LiInSnSe<sub>4</sub> (space group I-4) by HSE06 → computed VBM–CBM gap 2.3 eV